Compound & Space group & System & Theory & Remark & Result \\
\hline
Sr$_3$BCNCl$_2$ & Pnma, No. 62 & - & DFT-r2SCAN & - & specific heat at constant volume at 298 K 0.449 J/(g K) \\
RhNbGe & Pnma, No. 62 & - & r2SCAN + SOC & The undoped crystal's own electrons and holes change the coefficient by 10 μV/K or more up to 10²¹ per cm³ at 300 K, up to 10²¹ at 600 K and up to 10²¹ at 900 K, and the second set's often at heavier doping and lower temperature too. Those values hang on the overlap, and on giving electrons and holes the same relaxation time. HSE06 gives these bands no gap & a-axis Seebeck coefficient α$_a$ (undoped, T = 300 K) 20 uV/K; a-axis Seebeck coefficient α$_a$ (undoped, T = 600 K) 28 uV/K; a-axis Seebeck coefficient α$_a$ (undoped, T = 900 K) 29 uV/K; intrinsic Seebeck coefficient along the b axis at room temperature 13 uV/K; intrinsic Seebeck coefficient along the b axis at 600 K 6 uV/K; intrinsic Seebeck coefficient along the b axis at 900 K 3 uV/K \\
RhNdSi$_3$ & I4mm, No. 107 & - & DFT-r2SCAN & - & superconducting critical temperature T$_c$ at μ* = 0.10 without 4f magnetic moments 2.8 K; superconducting critical temperature T$_c$ at μ* = 0.16 without 4f magnetic moments 0.89 K \\
perovskite gadolinium orthogallate & - & - & DFT-r2SCAN & - & specific heat (300 K) 0.366 J/(g K) \\
Ru2SbAs3 & Pm & - & r2SCAN + SOC & The undoped crystal's own electrons and holes change the coefficient by 10 μV/K or more up to 10¹⁹ per cm³ at 600 K and up to 10²⁰ at 900 K, and the second set's often at heavier doping and lower temperature too. Those values hang on the gap, and on giving electrons and holes the same relaxation time. r2SCAN usually makes a gap too narrow. HSE06 gives these bands a gap of 0.64 eV & largest principal value of the undoped σ/τ tensor at room temperature 0.0094 ×10¹⁸ per Ω m s; largest principal value of the undoped σ/τ tensor at 600 K 0.60 ×10¹⁸ per Ω m s; largest principal value of the undoped σ/τ tensor at 900 K 2.9 ×10¹⁸ per Ω m s; undoped σ/τ along the second-best conducting axis at room temperature 0.0065 ×10¹⁸ per Ω m s; undoped σ/τ along the second-best conducting axis at 600 K 0.45 ×10¹⁸ per Ω m s; undoped σ/τ along the second-best conducting axis at 900 K 2.5 ×10¹⁸ per Ω m s \\
CaAl2Sb2O7 & R32 & holes & HSE06 + SOC & - & max. power factor/τ (T = 300 K) 5.7 ×10¹⁰ W/(m K² s); max. power factor/τ (T = 600 K) 13 ×10¹⁰ W/(m K² s); max. power factor/τ (T = 900 K) 19 ×10¹⁰ W/(m K² s) \\
Mg$_3$Ba$_2$F$_{10}$ & C2/m, No. 12 & at 300 K & DFT-r2SCAN & - & phonon frequency below which 50% of the heat is carried 44 cm⁻¹; phonon frequency below which 90% of the heat is carried 298 cm⁻¹ \\
Cs$_2$SiS$_3$ & C2/m, No. 12 & - & r2SCAN and r2SCAN+rVV10 & - & optical dielectric constant 3.37; ionic contribution to the dielectric constant 3.31; n 1.84; optical birefringence 0.127; electronic zero-frequency reflectivity R(0) 0.087; electronic contribution to the polarizability 20.5 Å³ per formula unit \\
CaLaNS & R3m & - & DFT-r2SCAN & signs depend on the cell's orientation & ionic contribution to the Pockels coefficient r$_{22}$ -2.14 pm/V; ionic contribution to the Pockels coefficient r$_{33}$ -3.10 pm/V; ionic contribution to the Pockels coefficient r$_{13}$ -1.75 pm/V; ionic contribution to the Pockels coefficient r$_{51}$ -1.10 pm/V \\
skutterudite rhodium triphosphide & - & positive charge carriers (holes) & HSE06 + SOC & - & max. power factor/τ (T = 300 K) 0.85 ×10¹⁰ W/(m K² s); max. power factor/τ (T = 600 K) 2.6 ×10¹⁰ W/(m K² s); max. power factor/τ (T = 900 K) 4.7 ×10¹⁰ W/(m K² s) \\
AuScSi & P$\bar{6}$m2, No. 187 & positive charge carriers (holes) & r2SCAN + SOC & The undoped crystal's own electrons and holes change the coefficient by 10 μV/K or more up to 10²⁰ per cm³ at 300 K, up to 10²⁰ at 600 K and up to 10²⁰ at 900 K, and the second set's often at heavier doping and lower temperature too. Those values, of which some even have their sign reversed, hang on the overlap, and on giving electrons and holes the same relaxation time. r2SCAN can close a real gap. HSE06 gives these bands no gap & Seebeck coefficient at 900 K and a carrier concentration of 1e+18 cm⁻³ 10 uV/K; Seebeck coefficient at 900 K and a carrier concentration of 1e+19 cm⁻³ 11 uV/K; Seebeck coefficient at 900 K and a carrier concentration of 1e+20 cm⁻³ 14 uV/K; Seebeck coefficient at 900 K and a carrier concentration of 1e+21 cm⁻³ 25 uV/K \\
Sr2Ti4O9F2 & C2/m & - & DFT-r2SCAN & - & highest polar LO phonon frequency 948 cm⁻¹ \\